WMo3B4 (space group Amm2) by r²SCAN -> shear modulus 208 GPa, Young's modulus 517 GPa, Poisson ratio 0.24, density 10.4 g/cm³, hydrostatic bulk modulus 333 GPa, universal anisotropy index 0.12
Sc2Ge (space group P4/nmm) by r²SCAN -> shear modulus 60.1 GPa, Young's modulus 145 GPa, Poisson ratio 0.21, density 4.36 g/cm³, hydrostatic bulk modulus 82.3 GPa, universal anisotropy index 0.25